First-principles data

gallium arsenide (GaAs), titanium interstitial defect (Ti_i), charge +1, spin 3/2, about Td symmetry, nucleus: As with 4 Ga at 2.45 to 2.46 Å, 6.34 Å from the atom with the most spin, mean of 24 alike by r2SCAN on HSE06 geometries (remark: the isotropic part lacks core polarization; in a test radical the isotropic part was over 25% off the all-electron value) => A_iso(⁷⁵As) 3.27 MHz, ⁷⁵As anisotropic HFCC (A∥ − A_iso)/2 0.27 MHz